* near-interface Sn_Ga plus H in an a-Al<sub>2</sub>O<sub>3</sub>/a-InGaZnO<sub>4</sub> stack, 2.5 Å from interface 2 on the amorphous InGaZnO<sub>4</sub> side: hybrid DFT (HSE06) (remark: one site in one model; this method missed its lab check) A<sub>iso</sub>(119Sn) of the atom with the highest spin population, q = +1 -9318.3 MHz